{"compound": "Re₃CO", "space_group": "#164", "method": "r2SCAN meta-GGA", "net magnetic moment [μB/atom]": 0.00}
{"compound": "Cs₂Co₃NbS₄", "space_group": "#21", "method": "r2SCAN meta-GGA", "remark": "the magnetic order is undecided", "net magnetic moment [μB/atom]": 0.00}
{"compound": "Ba3Ag", "space_group": "Pnma", "method": "r2SCAN meta-GGA", "remark": "the magnetic order is undecided", "net magnetic moment [μB/atom]": 0.22}
{"compound": "SnBi₆Sb₂Se", "space_group": "#44", "method": "r2SCAN+rVV10", "net magnetic moment [μB/atom]": 0.00}